DFT results

compound & system & functional & remark & C_Q(⁷¹Ga) [MHz] \\
\hline
reduced-density amorphous InGaZnO$_4$ (ρ = 5.24 g cm⁻³) & Ga atom (bonded to 4 O at 1.80 to 1.94 Å), pristine structure from quench run 2 & r2SCAN with semicore states & such values missed their lab check; a learned potential made the glass; the sign means little, as η is near 1 & 22.3 \\